- VP₂O₄Cl₇ (space group P1̄): DFT-HSE06 calculated bandgap 3.16 eV